Relaxed structures from a DFT study of Ge on In's site at the In core of the 30° Shockley partial in InP (F-43m)

They can include metastable forms and reference structures, such as a clean host or a free molecule. Learned potentials proposed many of the starting structures, and made any amorphous part.

The defect in the dipole's cell (GeIn287P288), relaxed in r2SCAN:
576
Lattice="22.3452 -20.4671 0.9988 21.172 20.4671 -0.9253 0 0 16.707" pbc="T T T"
P 13.006 9.793 -0.407
In 27.545 7.222 -0.252
P 27.514 9.775 -0.254
In 15.431 10.644 -0.281
In 29.91 10.637 -0.336
P 15.458 13.212 -0.26
P 17.895 6.39 -0.227
P 25.142 6.375 -0.195
In 20.313 7.228 -0.191
P 20.284 9.784 -0.205
In 22.697 10.629 -0.2
P 22.699 13.185 -0.159
In 17.887 14.048 -0.174
In 25.105 14.035 -0.194
In 25.214 3.822 -0.135
P 17.956 16.608 -0.079
P 25.129 16.59 -0.108
In 20.383 17.472 -0.054
In 15.86 0.441 0.036
In 22.944 0.414 0.023
P 13.522 -0.482 0.143
In 28.009 -2.974 0.233
In 13.55 -3.036 0.296
P 30.532 -7.221 0.389
P 32.987 -3.733 0.367
In 11.179 -6.568 0.488
In 32.951 -6.321 0.481
P 11.227 -4.054 0.499
P 8.74 -7.29 0.625
In 6.347 -3.009 0.744
In 35.423 -2.927 0.859
P 6.388 -0.446 0.878
In 4.055 0.467 1
P 42.925 -0.434 1.096
In 40.525 0.427 1.158
P 35.617 -0.399 1.31
P 4.404 3.002 1.25
In 6.859 3.832 1.309
P 6.921 6.39 1.421
In 35.926 3.9 1.535
P 9.973 -0.64 1.64
P 35.972 6.445 1.567
In 9.36 7.206 1.617
P 11.892 2.921 1.719
P 33.529 3.114 1.699
In 31.16 7.255 1.687
P 31.14 9.805 1.723
In 11.794 10.673 1.663
In 14.302 3.826 1.845
P 14.244 6.384 1.763
P 28.769 6.381 1.823
In 16.666 7.234 1.849
P 16.649 9.796 1.819
In 26.312 10.626 1.842
In 28.827 3.825 1.891
P 21.525 6.377 1.904
In 23.935 7.224 1.896
P 23.904 9.779 1.885
In 19.071 10.636 1.88
P 19.087 13.197 1.919
P 26.306 13.181 1.88
In 21.503 14.047 1.937
P 31.277 -0.457 1.974
P 19.186 2.976 1.954
P 26.433 2.967 1.951
In 21.597 3.822 1.969
P 21.559 16.606 2.032
In 23.973 17.469 2.005
P 24.198 -0.439 2.1
In 12.244 0.41 2.146
In 19.351 0.427 2.135
In 26.602 0.415 2.054
P 16.951 -0.428 2.185
P 19.52 -17.483 2.303
In 21.931 -16.62 2.254
P 22.003 -14.062 2.338
In 24.421 -13.211 2.343
In 22 -6.39 2.339
P 21.935 -3.835 2.261
In 17.104 -2.981 2.3
In 24.349 -2.991 2.267
In 17.205 -13.187 2.405
P 24.445 -10.652 2.373
P 17.205 -10.635 2.43
In 19.614 -9.79 2.378
In 26.867 -9.808 2.417
P 19.588 -7.235 2.359
P 26.858 -7.248 2.384
In 14.755 -6.407 2.449
P 14.711 -3.851 2.41
P 29.236 -3.839 2.354
In 31.654 -2.959 2.391
In 33.513 0.654 2.357
In 29.279 -6.399 2.459
In 9.964 -3.104 2.483
P 31.726 -10.683 2.559
In 12.377 -9.824 2.568
P 12.36 -7.275 2.611
P 34.163 -7.215 2.597
In 7.535 -6.441 2.722
In 36.597 -6.4 2.829
P 7.561 -3.89 2.783
In 7.82 0.427 2.81
P 36.659 -3.839 2.927
In 39.104 -3.008 3.024
P 2.954 -0.437 3.103
P 39.364 -0.459 3.249
In 0.562 0.435 3.161
In 36.981 0.378 3.376
P 8.132 2.927 3.381
P 37.097 2.962 3.581
In 10.591 3.723 3.748
P 10.583 6.309 3.727
In 34.777 7.276 3.671
In 32.379 3.986 3.812
P 32.35 6.511 3.796
In 12.999 7.213 3.833
P 13.005 9.789 3.77
In 29.934 10.64 3.827
P 17.886 6.379 3.95
In 27.561 7.234 3.915
P 27.529 9.788 3.918
In 15.429 10.638 3.902
P 15.453 13.203 3.93
P 15.527 2.971 3.97
P 30.039 2.963 3.963
In 17.952 3.82 4.026
In 25.222 3.82 4.035
P 25.158 6.376 3.977
In 20.305 7.224 3.986
P 20.285 9.783 3.969
In 22.699 10.635 3.976
P 22.712 13.195 4.015
In 17.879 14.042 4.013
In 25.123 14.051 3.981
In 30.12 0.385 4.102
P 22.822 2.969 4.062
P 17.939 16.601 4.12
P 25.187 16.613 4.064
In 20.361 17.464 4.132
P 27.735 -0.456 4.192
P 20.596 -0.435 4.206
In 15.662 0.425 4.236
In 22.992 0.418 4.184
P 23.122 -17.476 4.34
In 25.547 -16.615 4.344
In 20.725 -2.987 4.345
In 18.317 -16.624 4.403
P 25.626 -14.057 4.436
In 20.8 -13.207 4.433
P 23.209 -7.243 4.436
P 18.323 -3.839 4.38
P 25.565 -3.848 4.376
In 27.982 -2.999 4.416
P 13.223 -0.437 4.37
P 18.391 -14.064 4.478
In 28.053 -13.212 4.502
P 20.814 -10.648 4.465
P 28.09 -10.648 4.517
In 16.006 -9.795 4.53
In 23.229 -9.801 4.458
P 15.979 -7.246 4.521
In 18.382 -6.392 4.45
In 25.628 -6.405 4.461
P 32.989 -3.731 4.539
In 13.478 -2.987 4.477
P 13.605 -10.652 4.626
In 30.518 -9.8 4.628
P 30.532 -7.224 4.566
In 11.116 -6.363 4.673
In 32.951 -6.318 4.657
P 11.061 -3.772 4.692
P 8.738 -7.272 4.796
In 6.432 -3.002 4.912
In 35.451 -2.972 5.025
P 6.726 -0.442 5.003
In 4.279 0.426 5.14
In 33.588 0.653 5.15
P 42.87 -0.443 5.302
In 40.483 0.429 5.386
P 4.44 2.98 5.415
P 35.828 -0.471 5.506
In 6.881 3.813 5.465
P 6.931 6.377 5.585
In 35.952 3.903 5.682
P 35.981 6.448 5.745
In 9.364 7.203 5.785
In 11.793 10.671 5.838
P 11.841 2.884 5.926
P 33.567 3.103 5.872
P 14.23 6.36 5.944
In 31.144 7.29 5.906
P 31.134 9.832 5.916
In 14.272 3.794 6.034
In 28.815 3.832 6.027
P 28.761 6.389 6.001
In 16.655 7.219 6.026
P 16.647 9.782 5.998
In 26.312 10.62 6.014
P 19.193 2.976 6.125
P 26.423 2.968 6.131
In 21.603 3.821 6.141
P 21.529 6.376 6.076
In 23.939 7.22 6.064
P 23.904 9.776 6.058
In 19.07 10.627 6.056
P 19.093 13.187 6.094
P 26.3 13.173 6.059
In 21.508 14.044 6.11
P 31.465 -0.386 6.183
P 21.57 16.603 6.199
In 23.982 17.477 6.163
P 16.974 -0.435 6.282
P 24.161 -0.446 6.303
In 19.37 0.426 6.267
In 26.55 0.415 6.273
In 21.92 -16.616 6.435
P 21.928 -3.838 6.449
In 24.339 -2.996 6.449
P 19.508 -17.48 6.482
P 21.999 -14.058 6.516
In 24.415 -13.201 6.522
P 24.445 -10.643 6.549
P 19.584 -7.236 6.544
In 21.996 -6.393 6.521
P 14.713 -3.857 6.537
P 29.256 -3.82 6.526
In 17.105 -2.987 6.456
In 17.212 -13.184 6.579
P 17.206 -10.633 6.615
In 19.615 -9.79 6.559
In 26.869 -9.801 6.597
P 26.865 -7.239 6.561
In 14.761 -6.41 6.607
In 29.288 -6.385 6.633
In 31.674 -2.914 6.56
In 12.1 0.399 6.565
P 31.727 -10.687 6.734
In 12.378 -9.822 6.706
P 12.363 -7.276 6.702
P 34.159 -7.218 6.774
In 7.532 -6.46 6.906
In 9.927 -3.103 6.92
In 36.592 -6.403 7.02
P 7.53 -3.912 7
P 36.64 -3.842 7.134
In 39.08 -2.994 7.214
P 2.992 -0.428 7.198
In 7.677 0.444 7.234
In 0.596 0.435 7.29
P 39.286 -0.439 7.479
In 36.899 0.465 7.625
P 8.087 2.964 7.582
P 9.929 -0.631 7.747
P 37.097 3.014 7.767
In 34.765 7.287 7.841
In 10.56 3.743 7.942
P 10.574 6.323 7.907
P 13.006 9.79 7.946
In 32.363 3.895 7.96
P 32.362 6.446 7.97
In 12.996 7.215 8.009
In 29.912 10.636 8.017
P 15.557 2.975 8.143
P 30 3.003 8.134
P 17.895 6.389 8.125
In 27.547 7.222 8.095
P 20.285 9.783 8.146
P 27.515 9.776 8.098
In 15.432 10.635 8.08
P 15.462 13.201 8.11
In 30.186 0.46 8.213
P 22.813 2.967 8.243
In 17.969 3.836 8.197
In 25.215 3.819 8.214
P 25.144 6.374 8.157
In 20.314 7.227 8.16
In 22.699 10.627 8.15
P 22.7 13.184 8.193
In 17.889 14.042 8.185
In 25.107 14.034 8.157
P 25.13 16.589 8.244
P 17.96 16.602 8.283
In 20.386 17.469 8.305
P 20.543 -0.432 8.394
P 27.801 -0.437 8.35
In 15.861 0.441 8.388
In 22.947 0.414 8.378
P 23.134 -17.476 8.507
In 25.559 -16.617 8.503
In 20.705 -2.983 8.524
P 13.523 -0.481 8.495
In 18.334 -16.615 8.589
P 25.63 -14.059 8.602
In 20.804 -13.204 8.613
P 20.82 -10.646 8.642
In 23.234 -9.798 8.637
P 23.217 -7.24 8.613
In 18.367 -6.388 8.63
In 25.634 -6.397 8.637
P 18.299 -3.832 8.561
P 25.576 -3.839 8.551
In 13.55 -3.035 8.65
In 27.992 -2.986 8.581
P 18.395 -14.057 8.657
In 28.06 -13.225 8.669
P 28.09 -10.658 8.691
In 15.989 -9.791 8.707
P 15.959 -7.237 8.703
P 30.526 -7.231 8.742
P 32.966 -3.744 8.716
P 13.578 -10.627 8.803
In 30.517 -9.807 8.804
In 11.179 -6.568 8.842
In 32.945 -6.33 8.834
P 11.228 -4.053 8.852
P 8.741 -7.29 8.978
In 6.349 -3.011 9.095
In 35.4 -2.947 9.209
P 6.39 -0.447 9.232
In 4.056 0.467 9.354
P 42.937 -0.438 9.468
In 40.541 0.424 9.542
P 4.405 3.002 9.604
P 35.603 -0.404 9.68
In 6.859 3.831 9.663
P 6.921 6.389 9.776
In 35.947 3.903 9.875
P 35.973 6.446 9.915
P 9.973 -0.64 9.993
In 9.36 7.205 9.971
In 11.796 10.669 10.016
P 11.892 2.921 10.073
P 33.536 3.137 10.072
P 14.244 6.383 10.116
In 31.149 7.277 10.063
P 31.136 9.821 10.091
In 14.302 3.825 10.198
In 28.81 3.84 10.231
P 28.761 6.394 10.181
In 16.668 7.23 10.204
In 23.934 7.224 10.245
P 16.653 9.79 10.178
P 23.905 9.78 10.237
In 19.074 10.632 10.234
In 26.312 10.627 10.193
P 26.307 13.182 10.232
P 19.184 2.976 10.307
P 26.424 2.97 10.309
In 21.595 3.822 10.32
P 21.525 6.377 10.256
P 19.093 13.192 10.274
In 21.508 14.043 10.291
P 31.269 -0.458 10.36
In 26.586 0.419 10.428
P 21.566 16.602 10.387
In 23.978 17.467 10.359
P 16.95 -0.428 10.539
P 24.188 -0.44 10.465
In 12.244 0.41 10.499
In 19.35 0.427 10.487
In 21.94 -16.619 10.609
P 21.933 -3.835 10.617
In 24.346 -2.992 10.624
In 33.484 0.673 10.624
P 19.53 -17.484 10.657
P 22.005 -14.061 10.694
In 24.423 -13.211 10.698
P 24.445 -10.651 10.727
In 19.614 -9.79 10.731
P 19.587 -7.236 10.713
P 26.856 -7.248 10.738
In 21.999 -6.391 10.694
P 29.226 -3.84 10.705
In 17.104 -2.98 10.654
In 31.644 -2.973 10.741
In 17.208 -13.187 10.753
P 17.205 -10.636 10.783
In 26.866 -9.809 10.77
In 14.755 -6.405 10.804
In 29.277 -6.401 10.809
P 14.711 -3.849 10.764
In 9.964 -3.103 10.836
P 31.727 -10.683 10.915
In 12.377 -9.819 10.924
P 34.165 -7.219 10.948
P 12.359 -7.271 10.967
In 7.536 -6.44 11.074
P 7.561 -3.889 11.135
In 36.594 -6.391 11.188
In 7.822 0.427 11.162
P 36.647 -3.82 11.289
In 39.103 -3.014 11.378
P 2.965 -0.439 11.461
In 0.577 0.436 11.523
P 39.329 -0.46 11.622
In 36.952 0.396 11.74
P 8.133 2.928 11.734
P 37.117 2.967 11.921
In 34.779 7.271 12.021
In 10.592 3.724 12.102
P 10.584 6.31 12.081
P 13.006 9.789 12.124
In 32.36 3.982 12.168
P 32.353 6.501 12.162
In 13.001 7.213 12.187
In 29.928 10.652 12.189
P 15.526 2.97 12.324
P 30.02 2.987 12.313
P 17.887 6.377 12.305
P 25.15 6.381 12.332
In 20.306 7.223 12.34
In 27.55 7.242 12.271
P 20.287 9.781 12.324
P 27.524 9.795 12.274
In 15.43 10.64 12.256
In 22.7 10.633 12.329
P 15.456 13.208 12.283
In 25.125 14.05 12.335
P 22.814 2.97 12.417
In 17.952 3.818 12.38
In 25.212 3.826 12.389
P 22.716 13.192 12.369
In 17.884 14.041 12.365
P 25.19 16.612 12.419
In 22.981 0.42 12.543
In 30.123 0.422 12.462
P 17.944 16.6 12.471
In 20.367 17.462 12.484
P 20.588 -0.437 12.562
P 27.752 -0.446 12.56
In 15.661 0.425 12.59
P 23.128 -17.474 12.697
In 25.552 -16.612 12.699
P 18.321 -3.841 12.735
P 25.573 -3.841 12.732
In 20.723 -2.989 12.701
P 13.222 -0.437 12.724
In 18.341 -16.618 12.755
P 18.39 -14.06 12.831
P 25.628 -14.055 12.791
In 20.802 -13.204 12.788
P 20.815 -10.646 12.819
In 23.231 -9.797 12.813
P 23.213 -7.239 12.791
In 18.381 -6.394 12.805
In 25.633 -6.398 12.817
In 13.478 -2.987 12.831
In 27.991 -2.991 12.773
In 28.055 -13.209 12.856
P 28.091 -10.645 12.871
In 16.005 -9.799 12.883
P 15.978 -7.25 12.875
P 30.531 -7.221 12.918
P 32.98 -3.747 12.879
P 13.604 -10.657 12.98
In 30.518 -9.798 12.983
In 11.116 -6.36 13.028
In 32.953 -6.336 13.009
P 11.06 -3.77 13.047
P 8.736 -7.263 13.154
In 6.435 -3.001 13.266
In 35.406 -2.938 13.365
P 6.733 -0.442 13.357
Ge 33.554 0.698 13.408
In 4.288 0.427 13.496
P 42.866 -0.443 13.653
In 40.482 0.436 13.738
P 35.617 -0.365 13.847
P 4.443 2.982 13.77
In 6.884 3.816 13.819
P 6.933 6.38 13.939
In 35.962 3.864 14.019
P 35.96 6.412 14.095
In 9.366 7.207 14.139
P 33.575 2.952 14.171
In 11.797 10.674 14.192
P 11.841 2.885 14.28
P 14.23 6.361 14.298
In 31.139 7.292 14.263
P 31.132 9.832 14.271
In 14.273 3.794 14.388
In 28.798 3.846 14.383
P 21.526 6.377 14.432
P 28.754 6.398 14.355
In 16.656 7.219 14.38
In 23.935 7.223 14.421
P 16.648 9.783 14.35
P 23.902 9.777 14.414
In 19.071 10.627 14.41
In 26.309 10.622 14.372
P 19.095 13.187 14.447
P 26.299 13.175 14.416
P 31.621 -0.307 14.463
P 19.191 2.976 14.481
P 26.413 2.971 14.483
In 21.601 3.822 14.497
In 21.51 14.044 14.463
In 23.984 17.477 14.516
P 16.971 -0.437 14.636
In 19.365 0.426 14.623
In 26.545 0.42 14.631
P 21.573 16.603 14.552
P 24.159 -0.445 14.656
P 19.514 -17.475 14.84
In 21.928 -16.61 14.79
P 21.929 -3.84 14.803
In 17.103 -2.988 14.81
In 24.341 -2.995 14.806
P 22.003 -14.052 14.87
In 17.197 -13.204 14.932
In 24.42 -13.193 14.876
P 24.454 -10.633 14.903
In 19.608 -9.798 14.913
P 19.582 -7.242 14.898
P 26.884 -7.217 14.914
In 21.994 -6.396 14.876
P 14.711 -3.859 14.89
P 29.298 -3.772 14.88
In 31.733 -2.884 14.914
In 12.101 0.4 14.92
P 17.198 -10.649 14.967
In 26.878 -9.784 14.951
In 14.76 -6.412 14.961
In 29.311 -6.352 14.988
P 31.73 -10.683 15.088
In 12.377 -9.825 15.06
P 12.362 -7.279 15.055
P 34.163 -7.215 15.128
In 7.529 -6.455 15.263
In 9.927 -3.102 15.275
In 36.59 -6.375 15.357
P 7.529 -3.909 15.356
P 36.631 -3.801 15.459
P 2.995 -0.427 15.549
In 39.082 -2.986 15.557
In 0.6 0.437 15.638
In 7.679 0.445 15.589
P 39.235 -0.426 15.797
P 8.089 2.965 15.936
In 36.844 0.486 15.973
P 9.93 -0.63 16.102
P 37.089 3.026 16.125
In 34.765 7.274 16.198
In 10.561 3.744 16.296
In 32.377 3.837 16.301
P 10.575 6.325 16.26
P 32.372 6.398 16.292
In 12.996 7.218 16.363
In 30.242 0.472 16.549
P 15.557 2.975 16.497
P 29.997 3.003 16.47
P 22.812 2.967 16.597
In 17.968 3.837 16.552
P 20.54 -0.433 16.747
P 27.84 -0.427 16.675
P 23.136 -17.475 16.862
In 18.331 -16.61 16.943
In 25.561 -16.614 16.857
P 18.298 -3.834 16.913
P 25.591 -3.832 16.903
In 20.704 -2.985 16.877
P 18.391 -14.054 17.011
P 25.632 -14.056 16.955
In 20.802 -13.201 16.966
In 28.062 -13.221 17.022
P 28.093 -10.653 17.044
P 20.821 -10.644 16.995
In 23.236 -9.794 16.99
P 23.223 -7.236 16.965
In 18.365 -6.391 16.983
In 25.641 -6.39 16.99
In 15.987 -9.798 17.06
P 15.957 -7.243 17.055
P 13.576 -10.639 17.154
In 30.519 -9.799 17.156
